Computed values

Formula	Symmetry	Case	measured	Method	Result
SiC2O4	C2/c	-	-	rVV10	computed minimum direct band gap 1.977 eV
HgSc4As4Se	R3m	+3% uniaxial strain along [11-20], other dimensions held	-	GGA-PBEsol	computed minimum direct band gap 1.308 eV
Ag₂SiSe₃	P2₁/c, monoclinic	-2.4% uniaxial strain along [010]	-	r2SCAN50	computed minimum direct band gap 4.493 eV
KSnFI2	P21/m	+3% biaxial strain in the (001) plane, other dimensions held	-	HSE06+D3(BJ)	computed minimum direct band gap 3.178 eV; strain energy 6.741 meV per atom; average in-plane normal stress (+ tensile, − compressive) 1.085 GPa
Ga₂AlSb₃	I-4m2, tetragonal	+3.6% uniaxial strain along [100], other dimensions held	-	r2SCAN meta-GGA	computed minimum direct band gap 0.429 eV
cadmium sulphide	R3m, rhombohedral	+1.5% biaxial strain in the (0001) plane	unstrained CdS (wurtzite, P63mc): band gap = 2.41 eV (direct)	r2SCAN meta-GGA	computed minimum direct band gap 1.557 eV
Cd₄ZnSeTe₄	I-4m2, tetragonal	-2.25% biaxial strain in the (001) plane	-	r2SCAN0	computed minimum direct band gap 2.347 eV
CsRbLa₂O₄	P-6m2, hexagonal	+3% biaxial strain in the (0001) plane	-	r2SCAN meta-GGA	computed minimum direct band gap 3.615 eV
YInO3	Pnma	+0.8% biaxial strain in the (010) plane	-	DD-r2SCANH	computed minimum direct band gap 5.274 eV
ZnWS₄	C2/c, monoclinic	-	-	HSE06 hybrid DFT	computed minimum direct band gap 0.356 eV
MgHgZn2S4	R3m	-2.4% biaxial strain in the (0001) plane	-	HSE06 hybrid DFT	computed minimum direct band gap 1.909 eV; strain energy 9.681 meV per atom; average in-plane normal stress (+ tensile, − compressive) -2.992 GPa
HfZrO4	Pmmn	+0.75% shear strain between [010] and [100]	-	GGA-PBEsol	computed minimum direct band gap 4.165 eV